Q: What does r2SCAN+rVV10 give for a neutral Si atom on As's site in clean AlAs(110) (1.36 nm² cell) (remark: includes a rearrangement of the surface)?
A: The average Si–host bond length for Si in the second atomic layer is 2.44 Å.